Calculated properties

Q: What does EAM (force field) give for MoSi2-type Au₂Al (space group I4/mmm, tetragonal) (-2% uniaxial strain parallel to [001])?
A: The volume per atom is 17.3 Å³/atom.

Task: estimate the SevenNet-l3i5 (machine-learned potential) result for orthorhombic Ti₂MoWCN (space group Imm2, orthorhombic).
Answer: volume per atom 12.5 Å³/atom

Task: estimate the PBE result for SrBiFeMnO6 (space group R3).
Answer: lattice parameter along the a axis 5.561 angstrom, lattice parameter c 13.51 angstrom, density ρ 6.930 g/cc, mean NN distance 2.050 angstrom, minimum distance from Mn to its nearest neighbors 1.917 angstrom and longest Mn–neighbour distance in the first coordination sphere 1.980 angstrom

Q: What does RPBE+D3 give for trigonal In₂SeS (space group P3m1, trigonal) (pressure: 1.5 GPa)?
A: The calculated bandgap energy is 0.65 eV.